Formula & Case & Method & Remark & Base-10 logarithm of the per-site net rate in s⁻¹ at 150 °C, assuming no competing reactions & Base-10 logarithm of the per-site net rate in s⁻¹ at 250 °C, assuming no competing reactions & Base-10 logarithm of the per-site net rate in s⁻¹ at 350 °C, assuming no competing reactions & Base-10 logarithm of the per-site net rate in s⁻¹ at 450 °C, assuming no competing reactions \\
\hline
amorphous SiO2 with 4.1 OH per nm² & reaction C3H9OSi* + H* → C3H10OSi at a full inhibitor layer of hexamethyldisilazane (bound by SiMe3(NHSiMe3) + H* → SiC3H9* + SiC3H11N; 2.8 per nm²), 1.45 nm² cell & transition-state theory on optB88-vdW//r²SCAN+rVV10 & r2SCAN+rVV10 missed its lab check on layers' densities and losses; a lower path may exist; an unconfirmed saddle; one patch of a glass that a learned potential made; the loss may only thin the layer; the slab has a lower form; with estimated vibrations & -6.0 & -1.4 & 1.2 & 3.0 \\